{"compound": "tetragonal CaPd4Ge2", "space_group": "P4_2/mnm, #136", "method": "r2SCAN", "electrons per atom (filled shells, Pd 4d)": 9.3, "band centre from the Fermi level (filled shells, Pd 4d) [eV]": -3.30, "electrons per atom (filled shells, Ge 4s)": 1.5, "band centre from the Fermi level (filled shells, Ge 4s) [eV]": -9.20, "electrons per atom (filled shells, Ge 4p)": 2.9, "band centre from the Fermi level (filled shells, Ge 4p) [eV]": -3.69}
{"compound": "AcFe2PaO8", "space_group": "I-4m2", "method": "r2SCAN+U", "net moment [μB/atom]": 0.0}
{"compound": "K2Cu3CdF12", "space_group": "R-3m", "method": "r2SCAN", "plasma frequency [eV]": 1.27, "rms Fermi velocity [×10⁵ m/s]": 1.86, "resistivity times mean free path [×10⁻¹⁶ Ω m²]": 73.8, "lowest plasma frequency [eV]": 0.05, "highest plasma frequency [eV]": 1.56, "resistivity times mean free path along best axis [×10⁻¹⁶ Ω m²]": 49.3}
{"compound": "hexagonal Hf6NiP2", "space_group": "P-62m, #189", "method": "r2SCAN", "volume [Å³/atom]": 18}
{"compound": "C4H2Cl2N2", "space_group": "P21/c", "method": "r2SCAN+rVV10", "electron density of states mass [m_e]": 6.7, "effective density of conduction states at 300 K [per cm³]": 4.3e+20, "distance to the next conduction band [eV]": 0.00, "hole mass [m_e]": 10, "hole density of states mass [m_e]": 11, "effective density of valence states at 300 K [per cm³]": 9.7e+20}
{"compound": "trigonal RbPbMn2I8", "space_group": "P-3, #147", "method": "r2SCAN+U+rVV10", "highest NQR line (Mn) [MHz]": 0.990}
{"compound": "triclinic CaCoP2O7", "space_group": "P-1, #2", "method": "r2SCAN+U", "shear modulus [GPa]": 41.7, "Young's modulus [GPa]": 106, "Poisson ratio": 0.27, "density [g/cm³]": 3.60, "hydrostatic bulk modulus [GPa]": 70.4, "universal anisotropy index": 1.9}
{"compound": "triclinic FeH2C8O8F12", "space_group": "P-1, #2", "method": "r2SCAN+U+rVV10", "electrons per atom (filled shells, O 2p)": 4.6, "band centre from the valence band top (filled shells, O 2p) [eV]": -5.29, "electrons per atom (filled shells, F 2p)": 5.2, "band centre from the valence band top (filled shells, F 2p) [eV]": -6.69}